the gas-phase reaction TiCl3(NMe2) → TiHCl3 + MeN=CH2 was studied in transition-state theory on PBE0-D3(BJ) (remark: not checked against measurements; the saddle lies below the separated products), where its log10 of the first-order rate coefficient at the high-pressure limit, in s⁻¹, at 200 °C equals -11.5, its log10 of the first-order rate coefficient at the high-pressure limit, in s⁻¹, at 300 °C equals -7.2 and its log10 of the first-order rate coefficient at the high-pressure limit, in s⁻¹, at 400 °C equals -4.1. the gas-phase reaction Si(NMe2)3(OiPr) → SiH(NMe2)3 + Me2CO was studied in transition-state theory on r2SCAN-D4//PBE0-D3(BJ) (remark: not checked against measurements), where its log10 of the first-order rate coefficient at the high-pressure limit, in s⁻¹, at 200 °C equals -17.2, its log10 of the first-order rate coefficient at the high-pressure limit, in s⁻¹, at 300 °C equals -11.8 and its log10 of the first-order rate coefficient at the high-pressure limit, in s⁻¹, at 400 °C equals -8.1. the gas-phase reaction GaH2(NH2) → GaH + NH3 was studied in transition-state theory on PBE0-D3(BJ) (remark: not checked against measurements), where its log10 of the first-order rate coefficient at the high-pressure limit, in s⁻¹, at 200 °C equals -14.1, its log10 of the first-order rate coefficient at the high-pressure limit, in s⁻¹, at 300 °C equals -9.3 and its log10 of the first-order rate coefficient at the high-pressure limit, in s⁻¹, at 400 °C equals -5.8. the gas-phase reaction InMe2(NiPr2) → InHMe2 + iPrN=CMe2 was studied in transition-state theory on PBE0-D3(BJ) (remark: not checked against measurements), where its log10 of the first-order rate coefficient at the high-pressure limit, in s⁻¹, at 200 °C equals -0.3, its log10 of the first-order rate coefficient at the high-pressure limit, in s⁻¹, at 300 °C equals 2.1 and its log10 of the first-order rate coefficient at the high-pressure limit, in s⁻¹, at 400 °C equals 3.8. Within transition-state theory on ωB97M-V//PBE0-D3(BJ), the gas-phase reaction Ta(NMe2)5 → TaH(NMe2)4 + MeN=CH2 (remark: not checked against measurements; the saddle lies below the separated products) is found to have a log10 of the first-order rate coefficient at the high-pressure limit, in s⁻¹, at 200 °C of -3.7, a log10 of the first-order rate coefficient at the high-pressure limit, in s⁻¹, at 300 °C of -0.8 and a log10 of the first-order rate coefficient at the high-pressure limit, in s⁻¹, at 400 °C of 1.3. Within transition-state theory on PBE0-D3(BJ), the gas-phase reaction Mo(NEtMe)4 → Mo(NHMe)(NEtMe)3 + C2H4 (remark: not checked against measurements) is found to have a log10 of the first-order rate coefficient at the high-pressure limit, in s⁻¹, at 200 °C of -16.6, a log10 of the first-order rate coefficient at the high-pressure limit, in s⁻¹, at 300 °C of -11.3 and a log10 of the first-order rate coefficient at the high-pressure limit, in s⁻¹, at 400 °C of -7.5. Within transition-state theory on CCSD(T)//PBE0-D3(BJ), the gas-phase reaction AsH2Ph → AsH + C6H6 (remark: not checked against measurements; the products need a change of spin) is found to have a log10 of the first-order rate coefficient at the high-pressure limit, in s⁻¹, at 200 °C of -7.8, a log10 of the first-order rate coefficient at the high-pressure limit, in s⁻¹, at 300 °C of -4.1 and a log10 of the first-order rate coefficient at the high-pressure limit, in s⁻¹, at 400 °C of -1.4. the gas-phase reaction SiH3(CH2tBu) → SiH2 + neopentane was studied in transition-state theory on r2SCAN-D4//PBE0-D3(BJ) (remark: not checked against measurements), where its log10 of the first-order rate coefficient at the high-pressure limit, in s⁻¹, at 200 °C equals -16.2, its log10 of the first-order rate coefficient at the high-pressure limit, in s⁻¹, at 300 °C equals -11.0 and its log10 of the first-order rate coefficient at the high-pressure limit, in s⁻¹, at 400 °C equals -7.3.